Calculated properties

We ran PET-OMat-S (machine-learned potential) on In5GaAs6 (space group Pm, no. 6) and found that its volume per atom is 28.7 Å^3/atom.
When Ta2Ru2NiCo3 (space group C2/m, no. 12) is calculated with LDA (VWN), the DOS within ~0.2 eV of EF is 1.042 states/eV per atom.
We ran MACE-MPA-0 (machine-learned potential) on Cu2CdSnO4 (space group C2/m, no. 12) (under biaxial strain of +0.75% in the (001) plane) and found that its E_strain is 0.997 meV/atom and its avg. in-plane stress (+ = tension) is 1.441 GPa.
We ran RPBE on GaAlCO (space group P3m1, no. 156) (at 20 GPa) (remark: doubtful: the average over energy may be far from the value at the Fermi level itself, and can even change the other way) and found that its DOS within ~0.2 eV of EF is 0.092 states/eV per atom.
We ran DFT (LDA) on ScB3N4 (space group P-6m2, no. 187) and found that its volume per atom is 10.3 Å^3/atom.
We ran SevenNet-0 (machine-learned potential) on Gd3InC (space group Pm-3m, no. 221) and found that its volume per atom is 24.7 Å^3/atom.
We ran DFT-PBE on H4NF (space group P6_3mc, no. 186) and found that its static dielectric constant κ is 4.0.
When Y3Sc3InN7 (space group R3m, no. 160) is calculated with DFT-PBEsol, the E_form is -1.64 eV/atom.
We ran DFT-PBE on Cu2PbPAs (space group P4mm, no. 99) (at 2 GPa) and found that its change in cell volume is -3.321 %.
We ran DFT (LDA) on Ga4Br7 (space group R-3m, no. 166) and found that its electron effective mass m* is 0.45 mₑ.
When Pb5SSeTe3 (space group I4mm, no. 107) (uniaxially strained by +0.8% along [001]) is calculated with GFN1-xTB (tight binding), the E_strain is 0.511 meV/atom and the uniaxial stress (tension positive) is 0.629 GPa.
We ran DFT-PBEsol on ZrSnSe4 (space group P-4m2, no. 115) and found that its unit-cell parameter a is 4.576 Å, its lattice parameter c is 6.993 Å, its ρ_calc is 5.964 g/cm^3 and its average nearest-neighbor distance ⟨dNN⟩ is 2.657 Å.
We ran DFT-PBEsol on YLuO3 (space group R3c, no. 161) and found that its volume per atom is 13.8 Å^3/atom.
We ran rev-vdW-DF2 on HfMoSTe3 (space group P3m1, no. 156) and found that its E_form is -0.67 eV/atom.
When CsK2MnF7 (space group P4/mbm, no. 127) is calculated with PBE+U, the volume per atom is 17.8 Å^3/atom.
We ran PET-OMat-S (machine-learned potential) on NbVO4 (space group I4_1md, no. 109) and found that its elastic stiffness c44 is 60.98 GPa, its Poisson's ratio (Hill) is 0.326, its vL (polycrystal) is 7.737 km/s, its polycrystalline shear wave velocity is 3.931 km/s and its Debye characteristic temperature from elastic data is 578.7 K.